First-principles data

## monoclinic CdZn₅STe₃Se₂ (Cm)
rev-vdW-DF2 results
mixing energy relative to CdZn₅SSe₅ and CdZn₅STe₅ in the Cm structure: 12.72 meV atom⁻¹